Calculated properties

According to r2SCAN+rVV10, BuSH adsorbed on Mo(110), with half a layer of O in threefold hollows (2×1) (coverage 0.89 × 10¹⁴ cm⁻², molecular state) (remark: at best metastable, as a reacted form is lower in r2SCAN+rVV10) has a total Bader charge summed over the adsorbate atoms, net of nuclear charge of 0.12 e and an adsorbate-induced work function change of -1.06 eV.

According to r2SCAN+rVV10, NiAl(110) slab, initially bare, with Br surface coverage of 13.0 atoms per square nanometre (periodic surface cell, 0.92 nm² in area) (remark: a rebuilt layer, which a real surface needn't reach; this method missed its lab check on level shifts) has an electron work function of 6.13 eV and a shift in work function (ΔΦ) caused by the surface modification of 1.26 eV.

At the r2SCAN+rVV10 level, CF3 adsorbed on Si(100)-(2×1), with one OH and one H on each dimer, and every OH on the same side of the row (coverage 0.85 per nm², intact) (remark: at best metastable, as a reacted form is lower in r2SCAN+rVV10; a bond of the surface opens) shows a shortest C_ads–Si_surf bond distance of 1.97 Å and a largest Δr(C–F) upon adsorption of 0.050 Å.

At the HSE06-D3(BJ)//r2SCAN+rVV10 level, the reaction O-H* + SiH3(NSi2H6) → O-SiH3* + disilazane on methyl-terminated amorphous SiO2 with residual OH (2.8 Si-CH3 and 1.4 OH per nm²), a model of SiOCH (1.45 nm² of surface per supercell) (remark: r2SCAN+rVV10 missed its lab check on barriers; one patch of a glass that a learned potential made; the slab may have a lower form) shows an ETS − EIS, with the adsorbed state as initial state (IS) of 1.04 eV and a transition-state energy relative to the separated reactants of 0.31 eV.